Computed values

* Pb3Te4 (space group R-3m): r2SCAN formation energy -0.3 eV/atom
* Ra$_3$Pd$_8$ (space group R3m, rhombohedral): r2SCAN formation energy -0.4 eV/atom
* Sc$_3$Zr (space group I4/mmm, tetragonal): PBE formation energy 0.0 eV/atom
* Y2BrF5 (space group P-3): G₀W₀@r2SCAN least direct gap by G0W0 from r2SCAN 8.15 eV, excess of the least direct gap over the band gap by G0W0 from r2SCAN 0.00 eV
* Hg$_2$GeS$_4$ (space group I$\bar{4}$, tetragonal): r2SCAN+rVV10 density 6.13 g/cm³, energy above competing phases 5 meV/atom, cohesive energy 2.85 eV/atom
* Bi$_2$CdO$_6$ (space group P$\bar{3}$1m, trigonal): r2SCAN density 8.19 g/cm³, energy above competing phases 67 meV/atom, cohesive energy 3.48 eV/atom
* CaThSc$_2$Si$_2$ (space group P4/nmm, tetragonal), (001) facet: r2SCAN work function 2.0 eV
* Ca2AcMg4Ge4 (space group Immm): r2SCAN volume 23 Å³/atom